Calculated properties

With PBEsol ΔSCF on r2SCAN geometries, we obtain for sodium replacing calcium complexed with oxygen replacing fluorine (Na_Ca–O_F) in fluorite calcium fluoride (charge +2, atom: Na with 5 F at 2.12 to 2.56 Å and 1 O at 2.27 Å, part of the defect) (remark: such values missed their lab check, which had only other elements; HSE06 may give another structure) a Na 1s core-level binding energy shift relative to substitutional Na on the Ca site in charge state -1 of 1.49 eV.